DFT results

1. Al2Ca3P4 in C2/c, aluminum self-interstitial (Al_i): HSE06 transition level above valence band (0/-1) 1.77 eV, transition level below conduction band (0/-1) 0.16 eV
2. Al2As3In in Cc, substitutional magnesium impurity at the indium site (Mg_In): HSE06 transition level above valence band (0/-1) 0.04 eV, transition level below conduction band (0/-1) 1.99 eV
3. kesterite Cu2S4SnZn, copper-site vacancy (V_Cu), Wyckoff position 2c at (0, 0.5, 0.25): HSE06 transition level above valence band (0/-1) 0.06 eV, transition level below conduction band (0/-1) 1.25 eV
4. monoclinic HfO2 in P21/c, carbon–hydrogen complex (C_O–H_i): PBE0 (remark: C_O–H_i(+7) may not be converged; C_O–H_i(+5) may not be converged) transition level above valence band (+7/+5) 1.73 eV
5. BClO7Tm4 in P21/c, substitutional magnesium impurity at the thulium site (Mg_Tm), 4e (0.32, 0.61, 0.78): r2SCAN with HSE06 band edges (remark: further charges may be stable; 4f levels left out) transition level above valence band (0/-1) 1.51 eV, transition level below conduction band (0/-1) 5.02 eV
6. Cu2ZnSiTe2S2 in C2, Mg on Cu's site: r2SCAN with HSE06 band edges transition level above valence band (+1/0) 1.76 eV, transition level below conduction band (+1/0) 0.02 eV
7. CuPt-ordered GaAs0.5P0.5, phosphorus antisite on the gallium site (P_Ga), site 3a: 0 0 0: DD-RSH-CAM transition level above valence band (+2/+1) 1.03 eV, transition level below conduction band (+2/+1) 0.89 eV, transition level above valence band (+1/0) 1.08 eV, transition level below conduction band (+1/0) 0.84 eV, transition level above valence band (0/-1) 1.88 eV, transition level below conduction band (0/-1) 0.04 eV
8. GaInO4Zn in P2/m, hafnium–tungsten complex (Hf_In–W_In), modeled as an ordered alloy: r²SCAN (remark: Hf_In–W_In(+4) may not be converged) transition level above valence band (+4/+3) 1.07 eV
9. Ag2TeS3 in Cc, Cl on S's site, site 4a at 0.26 0.46 0.68: r2SCAN with HSE06 band edges transition level above valence band (+1/0) 1.09 eV, transition level below conduction band (+1/0) 1.19 eV, transition level above valence band (0/-1) 1.24 eV, transition level below conduction band (0/-1) 1.03 eV
10. AlCl4Cu in P-42c, aluminum antisite on the copper site (Al_Cu): r2SCAN with HSE06 band edges (remark: further charges may be stable) transition level above valence band (+2/+1) 1.69 eV, transition level below conduction band (+2/+1) 2.80 eV, transition level above valence band (+1/0) 1.72 eV, transition level below conduction band (+1/0) 2.78 eV
11. Si2ON2 in Cmc21, Mn on Si's site: r2SCAN with HSE06 band edges (remark: further charges may be stable) transition level above valence band (+1/0) 1.56 eV, transition level below conduction band (+1/0) 5.04 eV, transition level above valence band (0/-1) 2.66 eV, transition level below conduction band (0/-1) 3.95 eV, transition level above valence band (-1/-2) 4.15 eV, transition level below conduction band (-1/-2) 2.46 eV
12. K2NiF4-type Ca2GeO4, calcium-site vacancy (V_Ca): r2SCAN with HSE06 band edges transition level above valence band (+2/+1) 0.34 eV, transition level below conduction band (+2/+1) 4.74 eV, transition level above valence band (-1/-2) 1.38 eV, transition level below conduction band (-1/-2) 3.71 eV
13. BaGa2Se4 in Cccm, selenium-site vacancy (V_Se), Wyckoff position 8l (0.24, 0.91, 0): DD-RSH-CAM transition level above valence band (+2/+1) 1.45 eV, transition level below conduction band (+2/+1) 2.00 eV, transition level above valence band (+1/0) 1.62 eV, transition level below conduction band (+1/0) 1.82 eV, transition level above valence band (0/-1) 3.25 eV, transition level below conduction band (0/-1) 0.20 eV
14. GaPSeS3 in P1, interstitial S: r2SCAN with HSE06 band edges (remark: further charges may be stable) transition level above valence band (+2/0) 0.46 eV, transition level below conduction band (+2/0) 2.68 eV
15. SrGa2Si2O8 in P21/c, Si on Ga's site, site 4e at 0.07 0.69 0.05: r2SCAN with HSE06 band edges (remark: further charges may be stable) transition level above valence band (+1/0) 5.53 eV, transition level below conduction band (+1/0) 0.44 eV
16. Bi7O18Ta3 in P1, substitutional nitrogen impurity at the oxygen site (N_O), site 1a: 0.12 0.51 0.43: r2SCAN with HSE06 band edges transition level above valence band (+1/-1) 1.03 eV, transition level below conduction band (+1/-1) 2.63 eV